- InxGa1−xAs (x = 0.25)/Al0.75Ga0.25As0.9375Sb0.0625 interface on GaAs(001): HSE06 with spin–orbit coupling CBM of Al0.75Ga0.25As0.9375Sb0.0625 relative to In0.25Ga0.75As 0.448 eV, VBM of In0.25Ga0.75As relative to Al0.75Ga0.25As0.9375Sb0.0625 0.389 eV, calculated band gap Eg of In0.25Ga0.75As 0.950 eV, calculated band gap Eg of Al0.75Ga0.25As0.9375Sb0.0625 1.79 eV
- VB(010)/CrB(010), fit 3: r2SCAN+rVV10 work per unit area to separate the interface into two free surfaces 8.35 J/m², shortest distance across the interface 2.27 Å, contact potential across the interface 0.0250 eV